DFT results

Calculations on a Ca monovacancy (VCa) in SrCa5O6 (C2/m, monoclinic) (Wyckoff site 4g, x = 0, y = 0.33, z = 0, growth conditions minimizing the defect's E_form) with r2SCAN with HSE06 band edges yield a defect formation energy of the +2 charge state for EF at the valence band edge of 3.69 eV, a defect formation energy of the +1 charge state for EF at the valence band edge of 3.71 eV, a defect formation energy of the -1 charge state for EF at the valence band edge of 4.12 eV and a defect formation energy of the -2 charge state for EF at the valence band edge of 5.51 eV.
With r2SCAN+rVV10 with HSE06 band edges, we obtain for Mg vacancy in zinc-blende MgSe (F-43m) (remark: further charges may be stable) a 0–0 transition energy for electron capture starting from charge state -1 of 1.35 eV, a relaxation energy E_rel (electron capture, initial charge -1) of 0.59 eV, an avg. phonon energy (e⁻ capture at q = -1) of 31 meV, a lower-bound estimate of the Huang–Rhys parameter S for electron trapping in charge state -1 of 19.5, a classical barrier for nonradiative electron capture in the -1 charge state of 0.24 eV and a peak photon energy emitted if electron capture by the -1 charge state is radiative of 0.76 eV.